DFT results

Q: What does PBEsol+D3 give for AlBP2 (space group P-4m2) (remark: doubtful: the cell and its end members may not have kept one structure)?
A: The BP–AlP mixing energy (F-43m endmembers as reference) is 246.4 meV per atom.